DFT results

[SevenNet-l3i5 (machine-learned potential)] AgAu2VSe4 (space group P-42m) (remark: doubtful: the cell and its end members may not have kept one structure): energy of mixing from Au3VSe4 and Ag3VSe4 in the P-43m structure = -2.158 meV/atom